Simulation summary

RbNpO₄ (#38)
functional: DFT (PBE)
density: 5.47 g/cm³
energy above competing phases: -53 meV/atom
cohesive energy: 5.52 eV/atom

CaAlSiF (P4/nmm)
functional: DFT (r2SCAN)
density: 2.68 g/cm³
energy above competing phases: 44 meV/atom
cohesive energy: 4.58 eV/atom

UBeSi (#194)
functional: DFT (r2SCAN)
density: 8.67 g/cm³
cohesive energy: 5.01 eV/atom
states at Fermi level: 0.44 per eV per atom

NbNiIr (#59)
functional: DFT (r2SCAN)
density: 13.38 g/cm³
cohesive energy: 6.40 eV/atom
states at Fermi level: 0.757 per eV per atom

Ba2In (Pnma)
functional: DFT (r2SCAN)
density: 4.83 g/cm³
energy above competing phases: 10 meV/atom
cohesive energy: 2.59 eV/atom
states at Fermi level: 1.28 per eV per atom

TiNiBe (#62)
functional: DFT (r2SCAN)
density: 5.44 g/cm³
cohesive energy: 4.72 eV/atom
states at Fermi level: 0.62 per eV per atom

KNiCrF₆ (#74)
functional: r2SCAN+U+rVV10
density: 3.37 g/cm³
energy above competing phases: 30 meV/atom

K₄GaCr₂F₁₂ (#109)
functional: DFT (r2SCAN)
density: 3.40 g/cm³
energy above competing phases: 36 meV/atom
cohesive energy: 4.29 eV/atom

NaFeO₂ (#15)
functional: r2SCAN+U
density: 3.28 g/cm³
energy above competing phases: 56 meV/atom
experimental value: NaFeO2 (phase not stated): density = 4.05 g/cm³

Ni₂P₂O₇ (#162)
functional: r2SCAN+rVV10
density: 3.81 g/cm³
cohesive energy: 5.35 eV/atom
experimental value: Ni2P2O7 (β, C2/m): density = 4.1698 g/cm³ (single crystal, 853 K, X-ray density, high-temperature Weissenberg X-ray)

PbSiO3 (Pnma)
functional: DFT (PBE)
density: 5.72 g/cm³
energy above competing phases: 15 meV/atom
cohesive energy: 5.52 eV/atom
experimental value: PbSiO3 (phase not stated): density = 6.5 g/cm³

ZnCo₄SiO₈ (#44)
functional: r2SCAN+U
density: 5.62 g/cm³

Er2Al3Si2 (C2/m)
functional: DFT (r2SCAN)
density: 6.05 g/cm³
energy above competing phases: -5 meV/atom
states at Fermi level: 0.27 per eV per atom

CaFe₂O₄ (#174)
functional: r2SCAN+U
density: 4.74 g/cm³
energy above competing phases: 60 meV/atom
experimental value: CaFe2O4 (Pnma): density = 4.68 g/cm³

LuHf2B6 (P6/mmm)
functional: DFT (r2SCAN)
density: 10.75 g/cm³
energy above competing phases: -16 meV/atom
cohesive energy: 7.01 eV/atom
states at Fermi level: 0.15 per eV per atom

CuO (#131)
functional: DFT (r2SCAN)
density: 6.14 g/cm³
energy above competing phases: 9 meV/atom
cohesive energy: 4.13 eV/atom
experimental value: CuO (C2/c): density = 6.4 g/cm³ (293 to 298 K), cohesive energy = 744.8 kJ/mol (298 K)